Calculated properties

HSE06 on r2SCAN geometries predicts that an O atom (bonded to 4 In at 2.06 to 2.32 Å) in a-InGaZnO (In:Ga:Zn = 4:1:1) (defect-free, quenched sample 5) (remark: such values missed their lab check; a learned potential made the glass; the sign means little, as η is near 1) has a C_Q (e²qQ/h) of ¹⁷O of 2.12 MHz.

DFT-r2SCAN predicts that an O atom (bonded to 2 In, 1 Ga and 1 Zn; 3.05 Å from the defect) at interstitial H (charge +1; as a hydroxyl; nearest metals Ga at 2.5 Å, In at 2.7 Å, In at 2.9 Å, Zn at 3.1 Å and Ga at 3.1 Å) in a-InGaZnO (In:Ga:Zn = 2:3:1) (remark: such values missed their lab check; a learned potential made the glass) has a C_Q (e²qQ/h) of ¹⁷O of 3.12 MHz and a η (EFG) of 0.70.

LAK on r2SCAN geometries predicts that an O atom (bonded to 2 In and 1 Ga; 2.48 Å from the defect) at an O vacancy holding two H (charge +2; as one H on metal and a hydroxyl; the missing O was bonded to 4 In; nearest metals In at 2.1 Å, In at 2.2 Å, In at 2.5 Å, In at 2.6 Å and Ga at 3.6 Å) in indium gallium oxide (amorphous, 2 In per 1 Ga) (remark: such values missed their lab check; a learned potential made the glass) has a C_Q (e²qQ/h) of ¹⁷O of 4.32 MHz.

HSE06 on r2SCAN geometries predicts that an O atom (bonded to 3 In and 1 Ga; 2.65 Å from the defect) at interstitial H (charge -1; as H on metal; nearest metals In at 1.8 Å, Ga at 2.3 Å, Ga at 2.5 Å, In at 3.0 Å and In at 3.1 Å) in amorphous In-Ga oxide (In:Ga = 1:2) (remark: such values missed their lab check; a learned potential made the glass; usually not the lowest form at this charge; the sign means little, as η is near 1) has a C_Q (e²qQ/h) of ¹⁷O of -2.57 MHz.

DFT-r2SCAN gives an O atom (bonded to 3 In at 2.09 to 2.25 Å) in indium zinc oxide (amorphous, 5 In per 1 Zn) (defect-free, quenched sample 5) (remark: such values missed their lab check; a learned potential made the glass) a C_Q (e²qQ/h) of ¹⁷O of 3.65 MHz and a η (EFG) of 0.36.

HSE06 on r2SCAN geometries predicts that an O atom (bonded to 3 In; 3.82 Å from the defect) at interstitial H (charge -1; as a hydroxyl; nearest metals Zn at 2.3 Å, In at 2.6 Å, Ga at 2.8 Å, In at 2.9 Å and Zn at 3.0 Å) in a-InGaZnO (In:Ga:Zn = 5:1:3) (remark: such values missed their lab check; a learned potential made the glass; it may ionize in a larger cell; metals trap two of the electrons, and in HSE06 such forms are almost never as stable as charge +1) has a C_Q (e²qQ/h) of ¹⁷O of 6.14 MHz.

HSE06 on r2SCAN geometries predicts that an O atom (bonded to 1 In, 1 Ga and 1 Zn; to 2 In, 1 Ga and 1 Zn without the defect; 2.86 Å from the defect) at interstitial H (charge -1; as a hydroxyl; nearest metals Ga at 2.7 Å, Zn at 2.7 Å, In at 2.8 Å, In at 3.0 Å and In at 3.2 Å) in a-InGaZnO (In:Ga:Zn = 10:1:1) (remark: such values missed their lab check; a learned potential made the glass; it may ionize in a larger cell; metals trap two of the electrons, and in HSE06 such forms are almost never as stable as charge +1; includes a lasting rearrangement of the glass) has a C_Q (e²qQ/h) of ¹⁷O of 4.90 MHz.

DFT-r2SCAN gives an O atom (bonded to 1 In and 3 Zn; 3.39 Å from the defect) at an O vacancy holding one H (charge -1; as H on metal; the missing O was bonded to 1 Ga and 3 Zn; nearest metals Zn at 1.5 Å, Ga at 1.7 Å, Zn at 2.0 Å, Zn at 2.3 Å and Ga at 3.4 Å) in a-InGaZnO (In:Ga:Zn = 1:3:6) (remark: such values missed their lab check; a learned potential made the glass; metals trap two of the electrons, and in HSE06 such forms are almost never as stable as charge +1) a C_Q (e²qQ/h) of ¹⁷O of 1.48 MHz and a η (EFG) of 0.77.

DFT-r2SCAN gives an O atom (bonded to 2 Ga and 1 Zn; 3.65 Å from the defect) at interstitial H (charge +1; as a hydroxyl; nearest metals Ga at 2.3 Å, Ga at 2.4 Å, Ga at 2.6 Å, Zn at 2.6 Å and Zn at 3.0 Å) in gallium zinc oxide (amorphous, 2 Ga per 1 Zn) (remark: such values missed their lab check; a learned potential made the glass) a C_Q (e²qQ/h) of ¹⁷O of 4.55 MHz and a η (EFG) of 0.24.

DFT-r2SCAN gives an O atom (bonded to 3 Ga at 1.82 to 1.99 Å) in indium gallium oxide (amorphous, 1 In per 5 Ga) (defect-free, quenched sample 6) (remark: such values missed their lab check; a learned potential made the glass) a C_Q (e²qQ/h) of ¹⁷O of 5.38 MHz and a η (EFG) of 0.67.

LAK on r2SCAN geometries gives an O atom (bonded to 3 Ga; 3.00 Å from the defect) at an O vacancy with one H 3.9 Å away (charge +1; as H on metal; the missing O was bonded to 3 Ga; the metals nearest to the vacant site are Ga at 1.8 Å, Ga at 2.1 Å, Ga at 2.4 Å, Ga at 2.9 Å and Ga at 3.2 Å) in amorphous Ga-Zn oxide (Ga:Zn = 5:1) (remark: such values missed their lab check; a learned potential made the glass) a C_Q (e²qQ/h) of ¹⁷O of 5.55 MHz.

HSE06 on r2SCAN geometries gives an O atom (bonded to 3 In and 1 Zn at 2.07 to 2.29 Å) in a-InGaZnO (In:Ga:Zn = 3:2:1) (defect-free, quenched sample 6) (remark: such values missed their lab check; a learned potential made the glass) a C_Q (e²qQ/h) of ¹⁷O of 2.19 MHz.

HSE06 on r2SCAN geometries gives an O atom (of a hydroxyl; neighbours In at 2.21 Å (which has 6 O), In at 2.30 Å (5 O), In at 2.37 Å (6 O); H at 0.970 Å; 0.97 Å from the defect) at interstitial H (charge +1; as a hydroxyl; nearest metals In at 2.6 Å, In at 2.6 Å, In at 2.9 Å, In at 3.4 Å and In at 3.5 Å) in indium zinc oxide (amorphous, 2 In per 1 Zn) (remark: such values missed their lab check; a learned potential made the glass) a C_Q (e²qQ/h) of ¹⁷O of -5.99 MHz and a η (EFG) of 0.81.

DFT-r2SCAN gives an O atom (bonded to 3 In and 1 Zn at 2.11 to 2.20 Å) in a-InGaZnO (In:Ga:Zn = 1:2:1) (defect-free, quenched sample 8) (remark: such values missed their lab check; a learned potential made the glass) a C_Q (e²qQ/h) of ¹⁷O of -1.92 MHz and a η (EFG) of 0.83.

HSE06 on r2SCAN geometries predicts that an O atom (bonded to 2 In and 2 Ga; 3.61 Å from the defect) at an O vacancy with one H 4.0 Å away (charge +1; as H on metal; the missing O was bonded to 1 In and 2 Zn; the metals nearest to the vacant site are Zn at 1.8 Å, In at 2.2 Å, Zn at 2.3 Å, In at 2.8 Å and Ga at 3.1 Å) in amorphous InGaZnO4 (cooled at 270 K/ps) (remark: such values missed their lab check; a learned potential made the glass; includes a lasting rearrangement of the glass) has a C_Q (e²qQ/h) of ¹⁷O of 1.81 MHz.

HSE06 on r2SCAN geometries gives an O atom (bonded to 2 Ga and 1 Zn at 1.82 to 2.06 Å) in gallium zinc oxide (amorphous, 1 Ga per 1 Zn) (defect-free, quenched sample 3) (remark: such values missed their lab check; a learned potential made the glass) a C_Q (e²qQ/h) of ¹⁷O of 5.57 MHz.

DFT-r2SCAN predicts that an O atom (bonded to 1 In, 1 Ga and 2 Zn; 2.41 Å from the defect) at an O vacancy holding one H (charge -1; as H on metal; the missing O was bonded to 2 In, 1 Ga and 1 Zn; nearest metals In at 1.8 Å, In at 2.2 Å, Ga at 2.4 Å, Zn at 2.8 Å and Zn at 3.4 Å) in amorphous In-Ga-Zn oxide (In:Ga:Zn = 2:1:3) (remark: such values missed their lab check; a learned potential made the glass; it may ionize in a larger cell; metals trap two of the electrons, and in HSE06 such forms are almost never as stable as charge +1; includes a lasting rearrangement of the glass) has a C_Q (e²qQ/h) of ¹⁷O of -1.79 MHz and a η (EFG) of 0.42.

DFT-r2SCAN predicts that an O atom (bonded to 3 Ga; 2.72 Å from the defect) at an O vacancy holding one H (charge -1; as H on metal; the missing O was bonded to 3 Ga; nearest metals Ga at 1.7 Å, Ga at 1.9 Å, Ga at 2.1 Å, Ga at 3.1 Å and Ga at 3.3 Å) in amorphous form of Ga$_2$O$_3$ (remark: such values missed their lab check; a learned potential made the glass; metals trap two of the electrons; includes a lasting rearrangement of the glass) has a C_Q (e²qQ/h) of ¹⁷O of 5.62 MHz and a η (EFG) of 0.51.

DFT-r2SCAN predicts that an O atom (bonded to 1 In and 3 Zn; 2.86 Å from the defect) at interstitial H (charge +1; as a hydroxyl; nearest metals Zn at 2.3 Å, Zn at 2.4 Å, In at 2.5 Å, In at 2.7 Å and Zn at 2.9 Å) in amorphous In-Zn oxide (In:Zn = 1:5) (remark: such values missed their lab check; a learned potential made the glass) has a C_Q (e²qQ/h) of ¹⁷O of 1.86 MHz and a η (EFG) of 0.53.

LAK on r2SCAN geometries gives an O atom (bonded to 4 Zn; to 3 Zn without the defect; 2.62 Å from the defect) at an O vacancy with one H 2.2 Å away (charge -1; as H on metal; the missing O was bonded to 2 In and 1 Zn; the metals nearest to the vacant site are Zn at 1.7 Å, In at 1.7 Å, In at 1.9 Å, Zn at 3.1 Å and Zn at 3.5 Å) in indium zinc oxide (amorphous, 1 In per 1 Zn) (remark: such values missed their lab check; a learned potential made the glass; it may ionize in a larger cell; metals trap two of the electrons, and in HSE06 such forms are almost never as stable as charge +1) a C_Q (e²qQ/h) of ¹⁷O of 3.36 MHz.

HSE06 on r2SCAN geometries gives an O atom (bonded to 1 Ga and 2 Zn; 1.67 Å from the defect) at interstitial H (charge +1; as a hydroxyl; nearest metals Zn at 2.4 Å, Ga at 2.4 Å, Zn at 2.5 Å, Zn at 2.7 Å and Ga at 2.9 Å) in gallium zinc oxide (amorphous, 1 Ga per 2 Zn) (remark: such values missed their lab check; a learned potential made the glass; the sign means little, as η is near 1) a C_Q (e²qQ/h) of ¹⁷O of 2.76 MHz.

DFT-r2SCAN gives an O atom (bonded to 3 In and 1 Ga at 2.08 to 2.26 Å) in indium gallium oxide (amorphous, 1 In per 1 Ga) (defect-free, quenched sample 6) (remark: such values missed their lab check; a learned potential made the glass) a C_Q (e²qQ/h) of ¹⁷O of -2.46 MHz and a η (EFG) of 0.59.

DFT-r2SCAN predicts that an O atom (bonded to 4 In; 3.81 Å from the defect) at an O vacancy holding one H (charge +1; as H on metal; the missing O was bonded to 4 In; nearest metals In at 2.2 Å, In at 2.3 Å, In at 2.3 Å, In at 2.6 Å and In at 3.9 Å) in amorphous form of In$_2$O$_3$ (remark: such values missed their lab check; a learned potential made the glass; the sign means little, as η is near 1) has a C_Q (e²qQ/h) of ¹⁷O of -2.71 MHz and a η (EFG) of 0.99.

DFT-r2SCAN gives an O atom (bonded to 2 In, 1 Ga and 1 Zn; 3.43 Å from the defect) at an O vacancy (charge +2; the missing O was bonded to 4 In; nearest metals In at 2.3 Å, In at 2.4 Å, In at 2.5 Å, In at 2.6 Å and Ga at 3.5 Å) in a-InGaZnO (In:Ga:Zn = 3:1:2) (remark: such values missed their lab check; a learned potential made the glass) a C_Q (e²qQ/h) of ¹⁷O of 2.47 MHz and a η (EFG) of 0.59.

LAK on r2SCAN geometries predicts that an O atom (bonded to 2 In and 1 Ga; to 3 In and 1 Ga without the defect; 3.05 Å from the defect) at an O vacancy (charge +2; the missing O was bonded to 1 In and 2 Ga; nearest metals Ga at 2.1 Å, Ga at 2.2 Å, In at 2.8 Å, In at 3.4 Å and In at 3.5 Å) in a-InGaZnO (In:Ga:Zn = 3:1:1) (remark: such values missed their lab check; a learned potential made the glass) has a C_Q (e²qQ/h) of ¹⁷O of 3.51 MHz.

DFT-r2SCAN gives an O atom (bonded to 4 In at 2.15 to 2.28 Å) in amorphous In-Ga oxide (In:Ga = 3:1) (defect-free, quenched sample 6) (remark: such values missed their lab check; a learned potential made the glass) a C_Q (e²qQ/h) of ¹⁷O of 2.98 MHz and a η (EFG) of 0.48.

LAK on r2SCAN geometries predicts that an O atom (bonded to 1 In and 3 Zn; 3.66 Å from the defect) at interstitial H (charge -1; as H on metal; nearest metals Zn at 1.6 Å, In at 2.2 Å, Zn at 2.4 Å, Zn at 3.1 Å and In at 3.3 Å) in indium zinc oxide (amorphous, 1 In per 2 Zn) (remark: such values missed their lab check; a learned potential made the glass; usually not the lowest form at this charge) has a C_Q (e²qQ/h) of ¹⁷O of 3.53 MHz.

DFT-r2SCAN predicts that an O atom (of a hydroxyl; neighbours Zn at 2.02 Å (which has 5 O), In at 2.19 Å (6 O), In at 2.56 Å (5 O); H at 0.981 Å; 0.98 Å from the defect) at two interstitial H from a split H2 (charge 0; as one H on metal and a hydroxyl; the metals nearest to either H are In at 1.7 Å, Zn at 2.5 Å, Ga at 2.6 Å, In at 2.6 Å and Ga at 3.0 Å) in amorphous In-Ga-Zn oxide (In:Ga:Zn = 2:1:1) (remark: such values missed their lab check; a learned potential made the glass; the structure isn't a minimum in HSE06; the sign means little, as η is near 1) has a C_Q (e²qQ/h) of ¹⁷O of 5.55 MHz and a η (EFG) of 0.91.

LAK on r2SCAN geometries gives an O atom (bonded to 2 In and 1 Zn; 3.13 Å from the defect) at an O vacancy (charge 0; the missing O was bonded to 1 In, 1 Ga and 1 Zn; nearest metals Ga at 1.7 Å, Zn at 1.8 Å, Zn at 2.6 Å, In at 2.9 Å and Ga at 3.7 Å) in amorphous In-Ga-Zn oxide (In:Ga:Zn = 2:1:2) (remark: such values missed their lab check; a learned potential made the glass) a C_Q (e²qQ/h) of ¹⁷O of 4.75 MHz.

HSE06 on r2SCAN geometries predicts that an O atom (bonded to 2 Ga and 1 Zn; 2.97 Å from the defect) at an O vacancy (charge 0; the missing O was bonded to 2 Ga and 1 Zn; nearest metals Ga at 1.6 Å, Ga at 1.8 Å, Zn at 2.5 Å, Zn at 3.0 Å and Zn at 3.4 Å) in gallium zinc oxide (amorphous, 1 Ga per 5 Zn) (remark: such values missed their lab check; a learned potential made the glass) has a C_Q (e²qQ/h) of ¹⁷O of -3.69 MHz.

DFT-r2SCAN predicts that an O atom (bonded to 1 In and 2 Ga at 1.86 to 2.13 Å) in a-InGaZnO (In:Ga:Zn = 1:4:1) (defect-free, quenched sample 8) (remark: such values missed their lab check; a learned potential made the glass) has a C_Q (e²qQ/h) of ¹⁷O of 5.80 MHz and a η (EFG) of 0.48.